Computed values

We ran TASK on an O-Hf2 dangling bond near the amorphous-HfO$_2$/monolayer-WSe$_2$ heterointerface (in the amorphous HfO$_2$, 1.0 Å away from interface 2) (remark: one site in one model; shallow levels aren't counted; a metastable neutral radical may be missing) and found that its energetically favored charge state across the whole bandgap of monolayer (ML) WSe$_2$ is -1 e.
We ran HSE06+D3(BJ) on an O dangling bond (backed by two Al) near the interface of amorphous Al2O3 on monolayer WSe2 (1.3 Å into the amorphous Al2O3 from interface 1) (remark: one site in one model; shallow levels aren't counted; a metastable neutral radical may be missing) and found that its energetically favored charge state across the whole bandgap of monolayer (ML) WSe$_2$ is -1 e.